Compound; Symmetry; Case; Theory; Remark; Result
tetragonal Ni3Sn; I4/mmm, tetragonal; (100) facet, 3.8 Å thick film; HSE06; -; density of electronic states g(E) within roughly 0.2 eV on either side of the Fermi level 0.543 states/eV per atom
WRu5; P-62m; (10-10) surface, 16.3 Å film; PBEsol; -; density of electronic states g(E) within roughly 0.2 eV on either side of the Fermi level 1.039 states/eV per atom
monoclinic Au8In; C2/m, monoclinic; (100) facet, 17.2 Å thick film; GAM; -; density of electronic states g(E) within roughly 0.2 eV on either side of the Fermi level 0.280 states/eV per atom
rhombohedral ordered In0.75Al0.25P; R-3m, rhombohedral; (11-20) facet, 7.6 Å thick film; r2SCAN; -; density of electronic states g(E) within roughly 0.2 eV on either side of the Fermi level 0.375 states/eV per atom
tetragonal Zr2Nb; P4/nmm, tetragonal; (100) facet, 8.3 Å thick film; PBEsol; -; density of electronic states g(E) within roughly 0.2 eV on either side of the Fermi level 1.404 states/eV per atom
orthorhombic VW2GeSi5; Fmm2, orthorhombic; -; HSE06; -; density of electronic states g(E) within roughly 0.2 eV on either side of the Fermi level 0.265 states/eV per atom
rhombohedral Au3AgZn4; R-3m, rhombohedral; (11-20) facet, 4.4 Å thick film; PBEsol; -; density of electronic states g(E) within roughly 0.2 eV on either side of the Fermi level 0.403 states/eV per atom
HfPdAgAl; F-43m; (110) surface, 11.4 Å film; PBEsol; -; density of electronic states g(E) within roughly 0.2 eV on either side of the Fermi level 0.572 states/eV per atom
hexagonal HfZr2; P6/mmm, hexagonal; (10-10) facet, 4.3 Å thick film; rMS-RPBEl; -; density of electronic states g(E) within roughly 0.2 eV on either side of the Fermi level 1.732 states/eV per atom
tetragonal Fe3Co; P4/nmm, tetragonal; (100) facet, 7.0 Å thick film; PBEsol; -; "density of electronic states g(E) within roughly 0.2 eV on either side of the Fermi level 1.041 states/eV per atom; DOS spin polarization near EF -52.80 %; maximum local spin moment 2.942 μ_B"
tetragonal SrPd2InSi; P4/nmm, tetragonal; (100) facet, 4.3 Å thick film; PBEsol; doubtful; density of electronic states g(E) within roughly 0.2 eV on either side of the Fermi level 0.418 states/eV per atom
monoclinic PdNi2Sn4; C2/m, monoclinic; (001) facet, 10.1 Å thick film; r2SCAN+rVV10; -; density of electronic states g(E) within roughly 0.2 eV on either side of the Fermi level 0.537 states/eV per atom